r2SCAN+rVV10 gives Er2NdNa3Te6 (C2/m) an electron effective mass m_n* (density of states) of 1.3 m₀, an effective density of states for electrons at T = 300 K of 3.5e+19 cm^-3, a CB1–CB2 separation of 0.29 eV, an effective mass (holes) of 0.53 m₀, a valence band DOS mass of 1.0 m₀ and an effective density of states in the valence band at 300 K of 2.6e+19 cm^-3.

DFT-r2SCAN predicts that La2AuSi2 (C2/m) has a 5d-projected electron count per La site in the occupied bands of 2.2, a mean energy of the filled lanthanum 5d states measured from the Fermi level of -2.27 eV, a 4f-projected electron count per La site in the occupied bands of 0.2, a mean energy of the filled lanthanum 4f states measured from the Fermi level of -1.88 eV, a 5d-projected electron count per Au site in the occupied bands of 9.5 and a mean energy of the filled gold 5d states measured from the Fermi level of -5.48 eV.